Task: estimate the LAK on r2SCAN geometries result for an O atom (bonded to 2 In and 2 Ga; 2.66 Å from the defect) at an O vacancy holding one H (charge +1; as H on metal; the missing O was bonded to 2 In and 2 Ga; nearest metals Ga at 1.8 Å, In at 2.1 Å, Ga at 2.3 Å, In at 2.5 Å and In at 3.6 Å) in InGaZnO$_{4}$ quenched into the amorphous state at 270 K ps⁻¹ (remark: such values missed their lab check; a learned potential made the glass).
Answer: nuclear quadrupole coupling constant C_Q of ¹⁷O 3.97 MHz